Within PBEsol+SOC, HfW2Si2C5 (P3m1) is found to have a density of states N(E) averaged over approximately EF ± 0.2 eV of 0.516 states/eV per atom.
V (Pm-3n) was studied in r2SCAN-L, where its density of states N(E) averaged over approximately EF ± 0.2 eV equals 1.227 states/eV per atom.
SrAlF6 (Fm-3m) (+2.4% biaxial strain in the (001) plane) was studied in r2SCAN+D3(BJ), where its density of states N(E) averaged over approximately EF ± 0.2 eV equals 1.735 states/eV per atom.
Within r2SCAN, Ta2Se3 (P2_1/m) (-2% biaxial strain in the (010) plane) is found to have a density of states N(E) averaged over approximately EF ± 0.2 eV of 0.380 states/eV per atom, an E_strain of 7.795 meV/atom and an avg. in-plane stress (+ = tension) of -3.261 GPa.
Within HSE06, NiVCaAs2 (I-4m2) (on the lattice of SrVNiAs2) is found to have a density of states N(E) averaged over approximately EF ± 0.2 eV of 0.184 states/eV per atom, a spin polarization ratio near the Fermi energy of 19.84 % and a largest local spin magnetic moment μ_spin of 1.895 Bohr magnetons.
Within r2SCAN+rVV10, RuHf3N4 (Cmmm) (on the lattice of Hf3TiN4) is found to have a density of states N(E) averaged over approximately EF ± 0.2 eV of 0.595 states/eV per atom.
Within LAK, In2Ni3W (P4/mmm) is found to have a density of states N(E) averaged over approximately EF ± 0.2 eV of 0.677 states/eV per atom.
Within SG4, Cu3Pt2 (C2/m) is found to have a density of states N(E) averaged over approximately EF ± 0.2 eV of 0.569 states/eV per atom.
Within vdW-DF2, Ga2Pd2YLa (P-3m1) (on the lattice of LaScPd2Ga2) is found to have a density of states N(E) averaged over approximately EF ± 0.2 eV of 0.750 states/eV per atom.
Within r2SCAN, VTi3Zr2O2 (Imm2) (-1.2% uniaxial strain along [010]) is found to have a density of states N(E) averaged over approximately EF ± 0.2 eV of 0.594 states/eV per atom, an E_strain of 1.690 meV/atom and a uniaxial stress (tension positive) of -2.992 GPa.
Within TPSS, CuSn (P6/mmm) is found to have a density of states N(E) averaged over approximately EF ± 0.2 eV of 0.395 states/eV per atom and an energy relative to the P63/mmc phase of 74.37 meV/atom.
kotulskite (PdTe) (P63/mmc) was studied in r2SCAN, where its density of states N(E) averaged over approximately EF ± 0.2 eV equals 0.515 states/eV per atom and its ⟨vF⟩ equals 5.793 10⁵ m/s.